rhombohedral CdO<sub>3</sub>Zr (R3c) ((10-10) biaxial strain, ε = -0.5%) was studied in GGA-PBEsol, where its electron effective mass equals 0.41 m_0. Within GGA-PBE, trigonal C<sub>2</sub>SiTi (P3m1) (remark: doubtful) is found to have an electron effective mass of 0.81 m_0. Within GGA-PBEsol, monoclinic Al<sub>2</sub>GaIn<sub>5</sub>N<sub>8</sub> (Cm) ((001) biaxial strain, ε<sub>∥</sub> = -3.6%, ε<sub>⊥</sub> = 0) is found to have an electron effective mass of 0.12 m_0. Within GGA-PBEsol, GaAlB2N4 (P1) (P1 order with 58% unlike pairs) is found to have an electron effective mass of 0.56 m_0. A two-dimensional (2D) nanosheet of GaIn<sub>3</sub>SSe<sub>3</sub> was studied in r²SCAN, where its electron effective mass equals 0.20 m_0. monoclinic AlInN<sub>6</sub>Sc<sub>2</sub>Y<sub>2</sub> (P2/m) ((001) biaxial strain, ε = -1.5%) was studied in GGA-PBEsol, where its electron effective mass equals 0.35 m_0. Within revPBE+D3(BJ), α-Cl<sub>9</sub>Cs<sub>3</sub>Sb<sub>2</sub> (P321) (pressurized to 4 GPa) is found to have an electron effective mass of 0.40 m_0. monoclinic AlLa<sub>2</sub>LuO<sub>6</sub> (Cm) was studied in GGA-PBE, where its electron effective mass equals 0.47 m_0. orthorhombic GeO<sub>6</sub>Si<sub>2</sub> (C222) was studied in r²SCAN, where its electron effective mass equals 0.54 m_0. Within GGA-PBEsol, WO3 (P4/nmm) (-1.5% biaxial strain in the (100) plane, other dimensions held) (remark: doubtful) is found to have an electron effective mass of 0.24 m_0. As measured, unstrained WO3 (P21/c) has an electron mass of 0.9 m_e (298 K, approximate value). Within GGA-PBEsol, orthorhombic Mg<sub>3</sub>SSe<sub>2</sub> (Cmc2<sub>1</sub>) is found to have an electron effective mass of 0.21 m_0. GaAl3N4 (Pm) was studied in r²SCAN, where its electron effective mass equals 0.29 m_0.